- Ta2Mo2S7Se in P3m1, +1.5% biaxial strain in the (0001) plane, other dimensions held: LDA (remark: doubtful) average DOS within approximately ±0.4 eV of the Fermi level 0.334 states/eV per atom
- TaSiC₂ in P3m1: PBE average DOS within approximately ±0.4 eV of the Fermi level 0.238 states/eV per atom
- Ti4Cr3N7 in C2/m: PBEsol average DOS within approximately ±0.4 eV of the Fermi level 0.427 states/eV per atom, spin polarization near the Fermi level -5.89 %, largest local magnetic moment (spin contribution) 2.134 Bohr magnetons
- Au₃Ag₄In₅ in P3m1: r²SCAN+rVV10 average DOS within approximately ±0.4 eV of the Fermi level 0.324 states/eV per atom